O-covered W(110) (14.2 O nm⁻², added to the bare surface), one impact of a neutral 15 eV Ar atom, incident along the normal, on a line that passes 1.43 Å from O 1.2 Å above the top and 1.75 Å from O 1.2 Å above the top, slab at 0 K, depths below the host's highest atom, negative above it | r²SCAN molecular dynamics (remark: one trajectory, not a mean) | slab kinetic energy at 1.3 fs 0.00 eV | slab kinetic energy at 8.9 fs 0.00 eV | slab kinetic energy at 16.6 fs 0.03 eV | slab kinetic energy at 26.2 fs 0.99 eV | slab kinetic energy at 43.8 fs 3.13 eV | slab kinetic energy at 45.7 fs 3.62 eV
a-CaMgSi₂O₆, one triplet O2 molecule, at one cell's lowest site, centred 1.71 Å from the nearest atom of the undisturbed glass, closest contact O to Ca 2.46 Å, at rest | r²SCAN+rVV10 (remark: a learned potential made the glass; bonds of the glass change; the search can miss sites where the gas takes an electron or reacts) | harmonic wavenumber ν̃ of the highest-frequency guest mode in a rigid glass matrix 1460 1/cm | 2nd highest harmonic frequency of the guest (host atoms fixed) 280 1/cm | 3rd highest harmonic normal-mode frequency of the gas species with the glass network fixed 200 1/cm | 4th highest harmonic frequency of the guest (host atoms fixed) 130 1/cm | 5th highest harmonic frequency of the guest (host atoms fixed) 120 1/cm | 6th highest harmonic frequency of the guest (host atoms fixed) 100 1/cm
aqueous-phase scission of the gallium–oxygen bond in GaF₂(H₂O)-OGa(OH)₂(H₂O) (a molecular model for Ga₂O₃) by HCl, 3 further explicit waters, etchant at 1 mol/L, its parts already together, a path on which the metal first binds the new group | r²SCAN-D4/SMD//B3LYP-D4 (remark: this method missed its lab check; the metal has fewer neighbors than in many solids, so may react far more easily than its film; the metal may hold too few waters; ωB97M-V's barriers on metals are below measured ones; forms with a further bridge, which can be much lower, were left out) | Gibbs free energy barrier at 25 °C (largest rise from the reactants or any preceding minimum) 35.4 kJ mol⁻¹ | decadic logarithm of the Eyring–Polanyi rate per bond in s⁻¹ at 25 °C with the pre-formed etchant complex at 1 mol dm⁻³ 6.6
GaN, Be on the Ga site adjacent to interstitial F, charge 0, C1 symmetry, atom: the defect's Be, with 1 F and 3 N as neighbours | DFT (r2SCAN) | largest eigenvalue of the on-site force-constant matrix (all other atoms held fixed) 14.8 eV/Å² | intermediate principal value of the onsite force-constant tensor Φ_ii (all other atoms clamped) 12.6 eV/Å² | on-site force constant along the softest direction (all other atoms fixed) 9.73 eV/Å²
amorphous 3:2:1 indium-gallium-zinc oxide, O atom (bonded to 2 In and 2 Zn at 2.05 to 2.22 Å), defect-free, quenched sample 5 | r²SCAN with semicore states (remark: such values missed their lab check; a learned potential made the glass) | ¹⁷O quadrupolar coupling constant C_Q 2.72 MHz
the aqueous cleavage of the Ti-N bond of TiF3-NH2 (a cluster model of the oxidised surface of a nitride of Ti) by H2O2 (keeping its O-O bond), 3 further explicit waters, etchant at 1 mol/L, a path on which the metal first binds the new group | ωB97M-V/SMD//B3LYP-D4 (remark: this method missed its lab check; the metal has fewer neighbors than in many solids, so may react far more easily than its film; the metal may hold too few waters; ωB97M-V's barriers on metals are below measured ones) | contribution of the gas-phase electronic energy to Δ‡G at T = 25 °C 47.9 kJ mol⁻¹ | solvation contribution to the Gibbs free energy of activation (implicit solvent, 25 °C) -0.2 kJ mol⁻¹ | vibrational zero-point term in the activation Gibbs energy at T = 25 °C -4.2 kJ mol⁻¹ | thermal enthalpy term in the activation free energy at 25 °C -1.3 kJ mol⁻¹ | −TΔ‡S (25 °C) 2.1 kJ mol⁻¹
Al_Hf in the Mo(110)–m-HfO₂(010)–Mo(110) capacitor stack, 5.5 Å from the electrode's outer plane at interface 1, in the monoclinic HfO2, at a site bonded to 7 O, 9.4×10¹³ per cm² | DFT (r2SCAN) (remark: one site in one model; not checked against measurements) | ΔE_f at the electrode E_F, fcc Al and hcp Hf as chemical-potential references 2.00 eV
reaction HCOOH* → COOH* + H* on Ru(101̄5) precovered with 0.6 p-cymene per nm², 1.69 nm² cell, cymene: p-cymene | rev-vdW-DF2 (remark: this method missed its lab check on clean surfaces' barriers; the search may have missed a lower arrangement of the layer; the clean surface was searched harder than the layer; the clean surface's value is doubtful; the clean surface's cell may differ in width) | transition-state energy relative to that on the clean surface, both referenced to the gas phase 0.14 eV
Ir(CH₂CHCH₂)₂* + O* -> Ir(CH₂CHCH₂)(CH₂CCH₂)* + OH* on Ir (111) | harmonic transition-state theory on RPBE//rev-vdW-DF2 | log10 of the forward rate constant in s⁻¹ at 200 °C, per site at unit coverages 1.0 | log10 of the forward rate constant in s⁻¹ at 300 °C, per site at unit coverages 3.1 | log10 of the forward rate constant in s⁻¹ at 400 °C, per site at unit coverages 4.6 | log10 k_b (s⁻¹ per site, unit coverages) at 300 °C 2.4
a-Hf₂Si₂O₅N₂, one He atom, at one cell's lowest site, centred 2.6 Å from the nearest atom of the undisturbed glass, closest contact He to O 2.64 Å | r²SCAN+rVV10 (remark: not checked against measurements; a learned potential made the glass) | incorporation energy E_inc (free-gas reference, negative means bound) 0.02 eV | zero-point vibrational energy (ZPVE) correction to the solution energy 0.03 eV
orthorhombic Ta₃N₅, Co on the Ta site, on the 4c site with 6 N neighbours at a mean 2.08 Å | DFT (r2SCAN) | number of unpaired electrons in the +3 charge state 1 | number of unpaired electrons in the +2 charge state 0.0 | number of unpaired electrons in the -3 charge state 3 | local magnetic moment on the Co atom in charge state +3, within its PAW sphere 1.07 μB | local magnetic moment on the Co atom in charge state -3, within its PAW sphere 2.51 μB
otherwise uncovered (101̄0) surface of GaN, reaction H* + H* → H2(g) (recombinative desorption) at two bonded surface atoms (In-H and N-H), 1.32 nm² cell | RPBE//r²SCAN+rVV10 (remark: not checked against measurements) | reaction energy ΔE_r to the isolated products 1.89 eV
N_i near the a-Al₂O₃/a-InGa₃Zn₂O₈ interface, 0.7 Å into the amorphous InGa3Zn2O8 from interface 2, bonded to 1 In + 2 O at charge +3, bonded to 1 Ga + 1 O + 2 Zn at charge -1 | DFT (r2SCAN) (remark: one site in one model; the glass itself may hold the carrier; includes a wider rearrangement of the stack; not converged with the cell's size; the same calculation in HSE06 missed its lab check) | (+3/+2) charge transition level above the VBM of amorphous InGa₃Zn₂O₈ 0.63 eV
amorphous 1:1:4 indium-gallium-zinc oxide, Zn atom (bonded to 4 O at 1.95 to 2.03 Å), defect-free, quenched sample 6 | LAK on r²SCAN geometries (remark: such values missed their lab check; a learned potential made the glass) | QCC C_Q for Zn-67 -6.1 MHz
zinc-blende BP [F-43m], Na on B's site, charge +1, 1 unpaired electron, Na relaxed off the site | DFT (r2SCAN) (remark: rough, as its spin state depends on the k-points; its structure depends on the supercell's size) | Na displacement from the ideal lattice site 0.74 angstrom
interstitial H near the interface of pseudomorphic Al0.5Ga0.5N on GaN(0001), 6.3 Å into the Al0.5Ga0.5N from interface 1, the Ga face, (0001), of GaN against Al0.5Ga0.5N, bonded to 1 Ga + 1 N at charge +1, bonded to 1 Al + 2 Ga at charge -1 | hybrid DFT (HSE06) (remark: one site in one model; the H stays a proton, with its electrons on the stack's own atoms) | net magnetic moment (spin only) in charge state 0 1 μB | d(H–N), shortest bond of the H atom, q = 0 1.063 angstrom | atomic charge of H in the intrinsic atomic orbital basis, charge state 0 0.19 e | largest atomic Hirshfeld spin population, on Ga, charge state 0 0.32 μB
amorphous In-Ga-Zn oxide (In:Ga:Zn = 3:1:1), O atom (bonded to 2 In and 2 Zn at 1.91 to 2.34 Å), defect-free, quenched sample 6 | LAK on r²SCAN geometries (remark: such values missed their lab check; a learned potential made the glass) | ¹⁷O quadrupolar coupling constant C_Q 3.18 MHz
amorphous 1:3:6 indium-gallium-zinc oxide, O atom (of a hydroxyl; neighbours Ga at 1.86 Å (which has 4 O), Zn at 1.97 Å (4 O); H at 1.018 Å; 1.02 Å from the defect) at interstitial H (charge +1; as a hydroxyl; nearest metals Ga at 2.2 Å, Zn at 2.3 Å, Zn at 2.3 Å, Zn at 2.7 Å and Zn at 2.8 Å), 1 eV broadening, energy scale calibrated to ZnO's measured peak | LAK with a full core hole on r²SCAN geometries (remark: such values missed their lab check; a learned potential made the glass; includes a lasting rearrangement of the glass) | oxygen K-edge photoabsorption onset (defined by σ reaching 0.25 Mb) 533.77 eV | O K-edge XAS centroid (528–548 eV) 539.74 eV | O K-edge absorption peak energy (single peak) 539.2 eV
clean InN(0001̄)-(2×2) with In adatoms, reaction H2(g) → H* + H* (dissociative adsorption; H goes to the N rest atom and H to the In adatom) at an adatom and the nearest rest atom (bare In and bare N), 1.30 nm² cell | RPBE//r²SCAN+rVV10 (remark: not checked against measurements) | adsorption energy before reaction, E(adsorbed) − E(separated) 0.01 eV | reaction energy relative to the separated reactants -2.33 eV
bare (111)-oriented Cu, band of the symmetric Mo-O stretch of O bonded to Cu and Mo (one mode per cell) at the reacting site after the step MoO2Cl2 → MoO2Cl* + Cl*, 0.9 nm² cell | r²SCAN+rVV10 (remark: not checked against measurements; the product may have lower forms) | out-of-plane IR intensity per cell 3.9 km/mol
clean TiN(100) surface, ordered monolayer of the phosphonic acid C6H2F5O3P (R-PO(OH)2 → RPO3H* + ½ H2, R = pentafluorophenyl), 3.2 molecules per nm², 2 per cell | r²SCAN+rVV10 on rev-vdW-DF2 geometries (remark: this kind of calculation missed its lab check; such changes were mostly too negative) | change in work function after coating (Δφ) 1.69 eV
B substituting for Si at the metastable form of the coincidence interface of tetragonal MoSi2(110) with O-terminated α-quartz SiO2(0001), substituting for Si 2.5 Å from the interface plane, one solute atom per 1.59 nm², matched at 9:7 surface cells, rotated by 19°, SiO2 strained by 4.4% and 4% | DFT (r2SCAN) (remark: not checked against measurements; an idealized interface, with no sites tried inside the SiO2; the partner has distorted; the clean interface may be only metastable; the host has moments that may be an artifact; the solute relaxes over 1 Å off that site) | energy change on moving the solute from a substitutional site in bulk MoSi₂ to the segregation site -0.73 eV
amorphous In-Ga oxide (In:Ga = 3:1), O atom (bonded to 3 In; 3.73 Å from the defect) at an O vacancy (charge +2; the missing O was bonded to 3 In and 1 Ga; nearest metals In at 2.2 Å, Ga at 2.2 Å, In at 2.3 Å, In at 2.5 Å and In at 3.3 Å) | LAK on r²SCAN geometries (remark: such values missed their lab check; a learned potential made the glass; the structure isn't a minimum in HSE06) | ¹⁷O quadrupolar coupling constant C_Q 3.56 MHz
polar Pca2₁ phase of Hf₀.₅Zr₀.₅O₂ with 6.25 cat.% Al and Cl on 3.12% of anion sites, stress-free, one quasi-random Hf15Zr15Al2O62Cl2 cell, single domain, axis 1 the long one and 3 along the polarization as counted from fluorite | r²SCAN+rVV10 (remark: not checked against measurements) | effective d33,f of a film clamped by its substrate, along c -5.16 pm/V
wurtzite Al₀.₆₇Sc₀.₃₃N with 8.33% Hf on the cation sublattice and 8.33% C on the anion sublattice, stress-free, one quasi-random Al28Sc16Hf4C4N44 cell | DFT-LDA (remark: not checked against measurements) | a lattice parameter 3.329 angstrom | lattice parameter c 4.811 angstrom
c-In₂O₃, Si on the In site adjacent to Zn on the In site, charge 0, C1 symmetry, local vibrational mode: the 4th highest of 4 found about its light atoms, mainly a stretch of O-Si | DFT (r2SCAN) (remark: its lab check passed, but had no case like this; the structure may be metastable in r2SCAN) | Δω_harm (²⁸Si→³⁰Si at defect Si) -5.1 1/cm | harmonic isotopic shift on replacing ¹⁶O with ¹⁸O at a site 1.70 Å from the defect's Si -14.5 1/cm
amorphous Al₂O₃ with a surface F coverage of 7.2 nm⁻², etch step *AlF + *O + HF(g) + HF(g) → *AlF-F + *O-H + HF(g) (HF splitting its H-F bond over AlF and O, with a second HF as the proton's relay), at a site with one Al that starts bonded to F at 1.78, O at 1.80, O at 1.88, O at 1.88 and O at 1.88 Å, 1.11 nm² cell | r²SCAN+rVV10 (remark: one patch of a glass that a learned potential made; one site of one small amorphous model; the surface is metastable, as it has a lower form) | E_HOMO − E_vac of the slab (after the step, any gaseous product desorbed) -9.00 eV | lowest unoccupied energy level of the slab relative to vacuum after the reaction step and removal of any gaseous product -4.31 eV | change in perpendicular dipole moment per cell from the starting surface to the end of the step (positive towards the vacuum, any evolved gas removed) -0.24 e Å
α-cristobalite SiO₂(101) with 4.9 single silanols per nm², after adding 4.9 HCl per nm², one impact of a neutral 50 eV Ar atom, incident along the normal, aimed at a point 0.1 Å from the highest Si atom, on a line that passes 1.42 Å from Cl 2.3 Å above the top and 0.07 Å from H 0.8 Å above the top, slab at 0 K, depths below the host's highest atom, negative above it | r²SCAN molecular dynamics (remark: one trajectory, not a mean) | projectile d_NN (t = 27.3 fs) 1.51 angstrom | projectile d_NN (t = 33.3 fs) 1.60 angstrom | projectile d_NN (t = 79.1 fs) 2.29 angstrom | projectile d_NN (t = 199.3 fs) 3.15 angstrom | projectile d_NN (t = 354.4 fs) 3.06 angstrom | projectile d_NN (t = 501.3 fs) 3.51 angstrom
reaction Mo(Cp)* + H* → Mo* + CpH* on Si-terminated Mo5Si3(110) | optB88-vdW//rev-vdW-DF2 (remark: the same calculation in rev-vdW-DF2 missed its lab check) | activation barrier with respect to the separately adsorbed reactants 3.65 eV
amorphous 5:1:3 indium-gallium-zinc oxide, O atom (neighbours Ga at 1.79 Å (which has 4 O), Zn at 1.94 Å (4 O), In at 2.23 Å (4 O); 3.48 Å from the defect) at an O vacancy holding one H (charge -1; as H on metal; the missing O was bonded to 2 In, 1 Ga and 1 Zn; nearest metals Ga at 1.8 Å, In at 2.1 Å, In at 2.2 Å, Zn at 2.2 Å and In at 3.5 Å) | DFT (r2SCAN) (remark: not checked against measurements; a learned potential made the glass; it may ionize in a larger cell; metals trap two of the electrons, and in HSE06 such forms are almost never as stable as charge +1; without the cell's charged background, about 0.2 eV higher per unit of positive charge; with the core hole its sign may differ) | initial-state O 1s core-level shift (CLS) from the mean O binding energy in the defect-free film -0.39 eV | initial-state chemical shift of the O 1s XPS binding energy from the same atom's defect-free value -0.41 eV
H₂ on Al/Ir-terminated IrAl(110) in the presence of preadsorbed hydrogen (11.7 × 10¹⁴ atoms/cm²), 1.02 nm² cell | optB88-vdW//rev-vdW-DF2 (remark: the same calculation in rev-vdW-DF2 missed its lab check on clean surfaces) | adsorption energy ΔE_ads (exothermic negative) -0.08 eV
Nb in place of one Ti atom in the top plane of the Ti(0001) surface | rev-vdW-DF2 (remark: this method missed its lab check on pure metals; magnetic, but relaxed without spin) | substitutional energy of Nb at the Ti site (μ_Nb and μ_Ti from the pure solids) 0.38 eV